HSE06 gives O vacancy near the amorphous Al2O3/amorphous SiO2 interface (interface 2, depth 4.5 Å into a-SiO2, 2 silicon neighbors) (remark: one site in one model; a metastable level; not converged with the cell's size; this method missed its lab check) a transition level above valence band of amorphous Al2O3 (+2/+1) of 3.03 eV, a transition level below conduction band of amorphous Al2O3 (+2/+1) of 2.41 eV, a transition level above valence band of amorphous SiO2 (+2/+1) of 3.52 eV and a transition level below conduction band of amorphous SiO2 (+2/+1) of 3.95 eV.